Task: estimate the r2SCAN ΔSCF on r2SCAN+rVV10 geometries result for a surface Rh atom (bonded to 9 Rh, and to O of the adsorbate; level with the adsorbate-free surface's top heavy atom) beside intact adsorbed RuO4 on bare Rh(111) slab (coverage 1.01 per nm²) (remark: its lab check passed, but had no case like this; partly dissociated, with a bond stretched by over 18%; at best metastable, as a reacted form is lower).
Answer: Fermi-referenced Rh 3d5/2 XPS binding energy calibrated to a single measured peak 306.78 eV, Rh 3d5/2 binding energy shift relative to the substrate peak -0.44 eV, initial-state Rh 3d5/2 chemical shift referenced to the substrate signal -0.44 eV and Rh 3d5/2 final-state shift vs. the substrate line 0.00 eV